Within r²SCAN, trigonal Ag1 Al1 S1 Se1 (P3m1) is found to have a calculated minimum direct energy gap of 1.71 eV. Within HSE, perovskite KMgH3 is found to have a calculated energy gap of 3.54 eV. LiMgGa2 (P4/mmm) was studied in DFT-LDA, where its average volume per atom equals 16.0 A^3/atom. monoclinic LiC2H (P21/m) was studied in r2SCAN+rVV10, where its total magnetic moment per atom equals 0.00 μB per atom. Within HSE, tetragonal Ag1 In1 Te4 Zn2 (I-4) is found to have a calculated minimum direct energy gap of 1.34 eV. orthorhombic Cl1 La1 Te1 (Pnma) was studied in HSE06+D3, where its total magnetic moment per atom equals 0.00 μB per atom. orthorhombic Bi1 Li1 S2 (Pnma) was studied in r²SCAN, where its ε_s equals 18.5. Within BEEF-vdW, tetragonal Ca1 Cu2 Mg2 (I4/mmm) is found to have an average volume per atom of 21.5 A^3/atom. Within HSE, cubic Sr1 Te1 (F-43m) is found to have a total magnetic moment per atom of 0.00 μB per atom. Within r²SCAN, NaIF4 (I4/mcm) is found to have an electronic contribution to the dielectric constant from r2SCAN of 2.48. orthorhombic O4 P1 Tb1 (Cmcm) was studied in r²SCAN, where its D_calc equals 5.76 g/cc and its ΔE vs. competing phases equals 21 meV/atom. When Ca1 I2 (P-3m1) is measured, the cohesive energy is 3.18 eV per atom (heats of formation). When Ca1 I2 (hexagonal, P-3m1) is measured, the density is 3.96 g/cm³. Within r2SCAN+rVV10, orthorhombic Ca1 I2 (Pbcn) is found to have a D_calc of 4.02 g/cc, a ΔE vs. competing phases of 34 meV/atom and a cohesive energy E_c of 3.52 eV per atom. monoclinic Li2 Pt1 Se3 (C2/m) was studied in HSE, where its calculated minimum direct energy gap equals 1.61 eV. CaPtN (P4/mmm) was studied in r2SCAN+rVV10, where its minimum plasma energy over polarizations equals 1.73 eV, its flat-surface absorptance averaged over the solar spectrum equals 48 %, its LSPR quality factor −ε′/ε″ (λ = 633 nm) equals 0.00, its reflectance R at λ = 633 nm equals 53 % and its variation of reflectance R with polarisation at 633 nm equals 63 points. Within r²SCAN, monoclinic F7 Ga1 Hf1 (C2/m) is found to have an average volume per atom of 11.8 A^3/atom. Within Boltzmann equation in r2SCAN, ZnICl (I212121) is found to have an average κ_L (r2SCAN, 300 K) of 0.48 W m-1 K-1. Li2CeF6 (P-31m) was studied in r2SCAN+rVV10, where its average volume per atom equals 11.7 A^3/atom. Within r2SCAN, for the best-conducting or the mean polarisation, tetragonal Lu1 Ru2 Si2 (I4/mmm) (remark: above a zero of ε1 at 2.56 eV that is too damped to count) is found to have an energy ħω_pl of the lowest plasma resonance (highest-conductivity or mean polarisation) of 18.46 eV. Within r2SCAN+rVV10, MoHg5Se2 (P-3m1) is found to have an enthalpy of formation of -0.27 eV per atom. trigonal Co1 F1 Na2 Te2 (P-3m1) was studied in r2SCAN+rVV10, from the Fermi surface, where its average plasma frequency equals 1.09 eV. cubic As1 O6 Sc1 Sr2 (Fm-3m) was studied in r²SCAN, where its ε_s equals 22.9. orthorhombic In2 O9 Te3 (Pnma) was studied in r²SCAN, where its total magnetic moment per atom equals 0.00 μB per atom. Ba4Ti3Si3O16 (Pc) was studied in HSE, where its calculated minimum direct energy gap equals 5.56 eV. Fe8C (I4/mmm) was studied in r²SCAN, where its spin polarisation P of the electric current equals 48 %, its minimum plasma energy ħω_p over all directions equals 4.23 eV, its highest Drude plasma frequency along any direction equals 4.62 eV, its ρλ product equals 12.5 10⁻¹⁶ Ω m², its ρλ figure of merit along the optimum axis equals 11.8 10⁻¹⁶ Ω m² and its resistivity scaling figure of merit ρ_0 × λ (worst axis) equals 12.9 10⁻¹⁶ Ω m². MoGeSi (P4/nmm) was studied in GGA-PBEsol, where its phonon-limited electrical resistivity at 300 K in the lowest-resistivity direction equals 11.46 μΩ-cm, its ratio of the largest to the smallest principal resistivity equals 1.47, its electron-phonon resistivity at 77 K in the Ziman approximation equals 1.44 μΩ-cm, its temperature coefficient of resistivity (TCR) due to electron-phonon scattering at 300 K equals 0.40 % per K, its electron momentum relaxation time at 300 K (Drude model) equals 50.1 fs and its ħω_p (PBEsol) equals 2.59 eV. Within r2SCAN+rVV10, averaged at 300 K, anti-K2NiF4-type Ca4Bi2O is found to have an avg. m_h* of 0.37 m0. orthorhombic Cs1 O3 V1 (Pbcm) was studied in r2SCAN+rVV10, where its orientation-averaged dn/dp equals 24.39 10⁻³ per GPa, its maximum stress-optic coefficient equals 8.9 per TPa, its highest AO figure of merit for longitudinal acoustic waves equals 31.59 10⁻¹⁵ s³/kg and its max. Brillouin FOM (n⁷p²/ρv) equals 440.2 10⁻⁹ m² s/kg. In the lab, NaVO3 (C2/c) shows a density of 2.91 g/cm³ (α, monoclinic, single crystal, calculated from measured cell, X-ray density). alpha-NaVO3 was studied in r²SCAN, where its D_calc equals 2.93 g/cc, its ΔE vs. competing phases equals -63 meV/atom and its cohesive energy E_c equals 5.36 eV per atom. Li3FeO4 (Cmmm) was studied in r2SCAN+U, where its average volume per atom equals 8.1 A^3/atom. LuMgNiIn4 (P4/mmm) was studied in r²SCAN, where its D_calc equals 7.97 g/cc, its ΔE vs. competing phases equals -4 meV/atom, its cohesive energy E_c equals 3.24 eV per atom and its total DOS at the Fermi energy equals 0.35 per eV per atom. rhombohedral Ho1 O6 Pb2 Sb1 (R-3) (no spin) was studied in r²SCAN, where its average volume per atom equals 14.3 A^3/atom. rhombohedral Br3 In1 Sn1 (R3c) was studied in HSE, where its calculated minimum direct energy gap equals 3.42 eV.